compound & functional & first reactant's reacting Zr–F bond length [Å] & BO_Mayer(Zr–F) of the reacting bond in reactant 1 & Hirshfeld partial charge on the Zr atom of the first reactant [e] & r(H-N) for the reacting bond of reactant 2 [Å] & Mayer bond order of the second reactant's reacting hydrogen–nitrogen bond \\
\hline
the gas-phase protolysis Zr(NH2)2F2 + NH3 → Zr(NH2)3F + HF & ωB97X-D3(BJ) & 1.92 & 0.88 & 0.90 & 1.01 & 1.00 \\